- K3Na(SO4)2 (P-3m1), electrons: HSE06 + SOC maximum power factor per unit relaxation time (PF/τ) at 300 K 3.0 ×10¹⁰ W/(m K² s), maximum power factor per unit relaxation time (PF/τ) at 600 K 8.3 ×10¹⁰ W/(m K² s), maximum power factor per unit relaxation time (PF/τ) at 900 K 15 ×10¹⁰ W/(m K² s)
- Cd2Sn2Sb3As (C2): HSE06 + SOC number density of carriers of each sign without doping at 300 K 1.8e+17 cm^-3, number density of carriers of each sign without doping at 600 K 1e+18 cm^-3, number density of carriers of each sign without doping at 900 K 3.1e+18 cm^-3
- V2O3F (Imma), at 300 K: r2SCAN+U a-axis phonon thermal conductivity κ$_{ph}$ 23 W/mK, κ$_L$ along b 17 W/mK, lattice part of the thermal conductivity along c 8.6 W/mK
- MnTaO5 (Pnma): HSE06 electronic part of the relative permittivity (ε$_{el}$) 4.70, n 2.17, optical birefringence 0.041, normal-incidence reflectivity from ε$_∞$ 0.136, optical polarizability 14.7 Å³ per formula unit
- SrNi$_2$P$_4$ (Fddd, #70): r2SCAN critical temperature T$_c$ (Coulomb pseudopotential μ* = 0.10) 0.11 K, critical temperature T$_c$ (Coulomb pseudopotential μ* = 0.16) 0.00 K
- YMgCuP2 (P3m1), at 300 K: r2SCAN third-order force as a percentage of the second-order force for classical thermal displacements 18, four-phonon percentage of the total scattering rate of heat-carrying phonons 20, off-diagonal contribution to lattice thermal conductivity in percent 5
- Ba2SrTi2O7 (I4/mmm), electrons: HSE06 + SOC maximum power factor per unit relaxation time (PF/τ) at 300 K 7.3 ×10¹⁰ W/(m K² s), maximum power factor per unit relaxation time (PF/τ) at 600 K 19 ×10¹⁰ W/(m K² s), maximum power factor per unit relaxation time (PF/τ) at 900 K 29 ×10¹⁰ W/(m K² s)
- scheelite LuVO$_4$, n-type carriers: HSE06 + SOC Seebeck coefficient at 600 K and a carrier concentration of 1e+18 cm⁻³ -722 uV/K, Seebeck coefficient at 600 K and a carrier concentration of 1e+19 cm⁻³ -524 uV/K, Seebeck coefficient at 600 K and a carrier concentration of 1e+20 cm⁻³ -328 uV/K, Seebeck coefficient at 600 K and a carrier concentration of 1e+21 cm⁻³ -159 uV/K
- La$_2$NSeF (C2/m, #12), p-type carriers: r2SCAN + SOC Seebeck coefficient at 300 K and a carrier concentration of 1e+18 cm⁻³ 688 uV/K, Seebeck coefficient at 300 K and a carrier concentration of 1e+19 cm⁻³ 490 uV/K, Seebeck coefficient at 300 K and a carrier concentration of 1e+20 cm⁻³ 291 uV/K, Seebeck coefficient at 300 K and a carrier concentration of 1e+21 cm⁻³ 94 uV/K
- Mg$_4$MnTe$_4$S (I$\bar{4}$, #82): r2SCAN+rVV10 and HSE06 (remark: signs depend on the cell's orientation) piezoelectric matrix element d$_{14}$ (strain-charge form) 6.2 pC/N, piezoelectric matrix element d$_{15}$ (strain-charge form) 4.8 pC/N, piezoelectric matrix element d$_{31}$ (strain-charge form) 2.7 pC/N, piezoelectric matrix element d$_{36}$ (strain-charge form) 5.8 pC/N
- beta-SbO2 (C2/c), at 300 K: r2SCAN third-order force as a percentage of the second-order force for classical thermal displacements 13, four-phonon percentage of the total scattering rate of heat-carrying phonons 5, off-diagonal contribution to lattice thermal conductivity in percent 3
- K$_2$Mg(NH$_2$)$_4$ (P2$_1$/c, #14), p-type carriers: r2SCAN + SOC (remark: The holes are so heavy that they may hop rather than move in bands, which the calculation assumes) Seebeck coefficient at 600 K and a carrier concentration of 1e+18 cm⁻³ 804 uV/K, Seebeck coefficient at 600 K and a carrier concentration of 1e+19 cm⁻³ 605 uV/K, Seebeck coefficient at 600 K and a carrier concentration of 1e+20 cm⁻³ 406 uV/K, Seebeck coefficient at 600 K and a carrier concentration of 1e+21 cm⁻³ 203 uV/K